Calculated properties

Within PET-MAD-S 1.6 (machine-learned potential), Hg2OS (I-42d) is found to have a volume of 21.4 Å³ per atom.